HSE12s run on HgPb2Br4 (C2/m, No. 12), (001) facet, 21.7 Å film finished: electron affinity = 4.49 eV
HSEsol+SOC run on Hf3Zr2S2Se8 (Cm, No. 8), freestanding sheet, 1 layer finished: electron affinity = 4.96 eV
r²SCAN run on SnGe (P6_3mc, No. 186), (10-10) facet, 3.7 Å film, hydrogen-capped finished: electron affinity = 3.57 eV
HISS+SOC run on CsMgTlCl6 (P312), (11-20) surface, 9.9 Å film finished: electron affinity = 4.71 eV
r²SCAN run on Sr2Zn3O5 (Immm, No. 71), (010) facet, 6.3 Å film finished: electron affinity = 2.78 eV
HSE run on K2PdS2 (Immm, No. 71), (100) facet, 10.8 Å film finished: electron affinity = 2.18 eV
r²SCAN run on Rb2AuCuTe2, thin film exposing the (100) face, about 8 Å thick (on the ordered crystal's own axes) finished: electron affinity = 1.87 eV
HISS run on ZrTiI4, Ti_Zr^{0} in a sheet, 36-atom cell (remark: doubtful) finished: electron affinity = 4.09 eV